Simulation summary

Formula & Space group & Case & Functional & Remark & Result \\
\hline
tetragonal rutile tin dioxide & - & point defect $\mathrm{P_{O}}$, charge state +5, off-site P (interstitial–vacancy-like), free-carrier scattering neglected, defect concentration 1×10²⁰ cm⁻³, directionally averaged & r2SCAN + T-matrix and Boltzmann transport & this method missed its lab check on dopants that give free carriers; its structure depends on the supercell's size & LTC at 300 K with the defect modelled solely by its mass difference ΔM 46.1 W m⁻¹ K⁻¹ \\
bare Ru(0001) slab & - & (cyclopentadienyl)tris(dimethylamido)hafnium adsorbed on a full inhibitor layer of diethyl sulfide (bound by Et2S → C2H5S* + C2H5*; 2.5 per nm²), in-plane cell area 1.57 nm² & rev-vdW-DF2//r2SCAN+rVV10 & not checked against measurements & adsorption energy for molecular (undissociated) adsorption, negative if favourable -0.77 eV \\
native oxide of tungsten, modeled as amorphous WO$_{3}$ with 4.1 OH per nm² & - & reaction O-H* + HfCpCl3 → O-HfCl3* + CpH (HfCpCl3 = trichloro(cyclopentadienyl)hafnium), in-plane cell area 1.46 nm² & optB88-vdW//r2SCAN+rVV10 & r2SCAN+rVV10 missed its lab check on barriers; one patch of a glass that a learned potential made & energy barrier with respect to the adsorbed state 0.92 eV; apparent activation energy relative to the separated reactants -0.36 eV \\
substrate-free ZrO$_{2}$ film 12 cation layers thick, cut parallel to the (101) plane of the non-polar Pbcn crystal & - & 5.0 x 5.6 x 5.2 Å reference cell for hkl, uncovered surfaces & r2SCAN+rVV10 & not checked against measurements; the Pbcn crystal isn't quite a minimum; the film left that phase as it relaxed, and what it became depends on the search & layer-averaged cation Bader charge (cation layer 1 from the surface, mean of top and bottom) 2.63 e; layer-averaged cation Bader charge (cation layer 2 from the surface, mean of top and bottom) 2.64 e; layer-averaged cation Bader charge (cation layer 3 from the surface, mean of top and bottom) 2.66 e; layer-averaged cation Bader charge (cation layer 4 from the surface, mean of top and bottom) 2.66 e; layer-averaged cation Bader charge (cation layer 5 from the surface, mean of top and bottom) 2.66 e; layer-averaged cation Bader charge (cation layer 6 from the surface, mean of top and bottom) 2.66 e \\
low-density amorphous structure of InGaZnO$_{4}$ at 5.24 grams per cubic centimetre & - & In atom (bonded to 6 O; 3.83 Å from the defect) at an O vacancy (charge 0; the missing O was bonded to 2 In, 1 Ga and 1 Zn; nearest metals Ga at 1.6 Å, Zn at 1.7 Å, In at 2.5 Å, In at 3.2 Å and Ga at 3.8 Å) & LAK on r2SCAN geometries & such values missed their lab check, which had only other elements; a learned potential made the glass & C_Q(¹¹⁵In) 241 MHz \\
freestanding (-111)-oriented monoclinic ZrO$_{2}$ (P21/c) thin film with a thickness of 6 cation layers & - & bare, doped with 1 La for Zr and 1 interstitial H per 44 Å² cell, dopants in the outermost cation layer & LDA on r2SCAN+rVV10 geometries & not checked against measurements & dopant solution energy (H$_{2}$O and hexagonal La$_{2}$O$_{3}$ consumed, monoclinic ZrO$_{2}$ formed) -1.959 eV per La; ΔE$_{vac}$(doped) − ΔE$_{vac}$(undoped) with ΔE$_{vac}$ taken as dopant-side face minus far face -1.17 eV \\
isolated neutral Si–Ru diatomic system & - & zero of energy at infinitely separated atoms, lowest electronic state obtained & scalar-relativistic PBE0 & not checked against measurements & potential energy of interaction with the atoms 1.8 Å apart -2.391 eV; potential energy of interaction with the atoms 2 Å apart -3.532 eV \\
wurtzite GaN with Lu on 33.3% of the cation sites & - & stress-free, one quasi-random Ga32Lu16N48 cell & DFT (r2SCAN) & not checked against measurements & electromechanical coupling coefficient k_t² 9.7 % \\
h-BN & P63/mmc & interstitial Na & r2SCAN+rVV10 & a lower state may be missing & unpaired-spin count for q = +1 0.0; unpaired-spin count for q = 0 1 \\
tetragonal magnesium fluoride & - & point defect $\mathrm{P_{F}}$ & DD-RSH-CAM & - & nearest-neighbour P–F distance, charge state +4 1.54 Å; displacement of P from the lattice site in charge state +4 1.53 Å; nearest-neighbour P–F distance, charge state +3 1.58 Å; displacement of P from the lattice site in charge state +3 1.50 Å; nearest-neighbour P–F distance, charge state +2 1.64 Å; displacement of P from the lattice site in charge state +2 1.36 Å \\
cubic carbon & #227 & point defect $\mathrm{Mg_{i}}$, at the chemical-potential limit giving the lowest formation energy, Δμ(Mg) = -0.03 eV (elemental reference) & r2SCAN with HSE06 band edges & a lower state may be missing; an unsure finite-size correction; not checked against measurements & formation energy in the +2 charge state with the Fermi level at the valence band maximum 12.70 eV \\
decomposition of surface-bound CHCHCHCHCHCH to 2 surface-bound CHCHCH fragments on the Cu(111) facet & - & - & non-spin-polarized r2SCAN+rVV10//rev-vdW-DF2 in VASP & the same calculation in rev-vdW-DF2 missed its lab check; these minima needn't be the lowest & forward energy barrier measured from the nearest reactant-side minimum along the reaction path 0.749 eV; reverse barrier from the local minimum just after the transition state 0.100 eV \\